{"compound": "O5SrUZn", "space_group": "C2/c", "method": "r²SCAN shifted to the HSE06 gap", "refractive index at 589 nm (at 11° from c)": 1.96, "refractive index at 589 nm (along b)": 2.00, "refractive index at 589 nm (at 36° from a)": 2.03}
{"compound": "Mg6Pt", "space_group": "Cmcm", "method": "DFT (r2SCAN)", "absorption of a small sphere in water (400 to 700 nm) [μm²/μm³]": 14, "absorption of a small sphere in water (700 to 1350 nm) [μm²/μm³]": 2.5}
{"compound": "Na2NpO6Sr3", "space_group": "C2/m", "method": "DFT (r2SCAN)", "electron density of states mass [m_e]": 25, "effective density of conduction states at 300 K [per cm³]": 3.1e+21, "distance to the next conduction band of its spin [eV]": 0.11, "hole density of states mass [m_e]": 29, "effective density of valence states at 300 K [per cm³]": 3.9e+21, "distance to the next valence band of its spin [eV]": 0.00}
{"compound": "Sr5Ga5Bi", "space_group": "P-6m2", "method": "DFT (r2SCAN)", "states at the Fermi level [per eV per atom]": 0.14}
{"compound": "Y12Ni6Sn", "space_group": "Im-3", "method": "DFT (r2SCAN)", "log moment slope with log volume": 3.57, "hydrostatic bulk modulus [GPa]": 60.5}
{"compound": "PdPt5Sn2", "space_group": "Pbam", "method": "DFT (r2SCAN)", "unscreened plasma energy of free electrons [eV]": 2.11, "least unscreened plasma energy over polarisations [eV]": 1.95, "lowest plasmon [eV]": 19.78, "sunlight absorbed by an opaque piece [%]": 41, "daylight through a 10 nm film [%]": 11, "width of hyperbolic range [eV]": 0.00}
{"compound": "Ca3F2Sn", "space_group": "Cmcm", "method": "r²SCAN shifted to the HSE06 gap", "refractive index at 589 nm (along a)": 5.84, "refractive index at 589 nm (along b)": 3.71, "refractive index at 589 nm (along c)": 5.72}
{"compound": "AuCoF5", "space_group": "C2/c", "method": "r²SCAN+U", "gap slope with pressure [meV/GPa]": -3.4, "calculated gap slope with log volume [eV]": 0.11, "calculated least direct gap slope with log volume [eV]": -0.13, "log moment slope with log volume": -0.02, "hydrostatic bulk modulus [GPa]": 32.5}
{"compound": "RbRh5S8", "space_group": "C2/m", "method": "DFT (r2SCAN)", "electron density of states mass [m_e]": 5.6, "effective density of conduction states at 300 K [per cm³]": 3.3e+20, "distance to the next conduction band [eV]": 0.14, "hole mass [m_e]": 1.7, "hole density of states mass [m_e]": 3.1, "effective density of valence states at 300 K [per cm³]": 1.4e+20}
{"compound": "Ru3W", "space_group": "Pmmn", "method": "DFT (r2SCAN)", "shear modulus [GPa]": 173, "Young's modulus [GPa]": 442, "Poisson ratio": 0.28, "density [g/cm³]": 14.4, "hydrostatic bulk modulus [GPa]": 333, "universal anisotropy index": 0.03}
{"compound": "EuFMoO4", "space_group": "P2_1/c", "method": "DFT (r2SCAN)", "mean Bader basin volume (Eu) [Å³]": 14.5, "mean Bader basin volume (Mo) [Å³]": 10.3, "mean Bader basin volume (O) [Å³]": 15.6, "mean Bader basin volume (F) [Å³]": 14.4}
{"compound": "HfZr3P4", "space_group": "Pm-3m", "method": "DFT (r2SCAN)", "colour CIELAB (L*)": 67, "colour CIELAB (a*)": 2, "colour CIELAB (b*)": -4, "colour CIELAB (C*)": 4}
{"compound": "RbCrAs2O7", "space_group": "P-1", "method": "r²SCAN+U", "energy of formation [eV/atom]": -1.83}
{"compound": "AuIn2Na3", "space_group": "Fd-3m", "method": "DFT (r2SCAN)", "colour CIELAB (L*)": 80, "colour CIELAB (a*)": 6, "colour CIELAB (b*)": 4, "colour CIELAB (C*)": 7}
{"compound": "Pd3Au2Ga2", "space_group": "C2/m", "method": "DFT (r2SCAN)", "elastic constant (C46) [GPa]": 17.3}
{"compound": "antimony monophosphide", "space_group": "C2/m", "method": "hybrid DFT (HSE06)", "calculated band gap [eV]": 0.00}